| Crystal | Space group | Case | Method | Remark | Result |
|---|---|---|---|---|---|
| AgCuNiSn | - | film, in (110) orientation,, approximately 9 Å thick, with In on the outermost Sn sites | DFT-PBE | doubtful | DOS within ~0.2 eV of EF 0.531 states/eV per atom |
| rock-salt yttrium monoselenide | Fm3̄m, #225 | Te substituting for Se, 1 of 16 replaced | DFT-PBEsol | - | DOS within ~0.4 eV of EF 0.513 states/eV per atom |
| (110) ScTaFe₂ surface | Fm3̄m, #225 | film 8.6 angstroms in thickness | LDA (VWN) | doubtful: it includes the strain energy of another functional's geometry | surface energy per unit area 2.58 J/m² |
| NaCl-type indium monotelluride | - | neutral interstitial O atom, calculated in a cell of 32 atoms | DFT-PBEsol | - | maximum host-atom displacement 0.576 angstrom |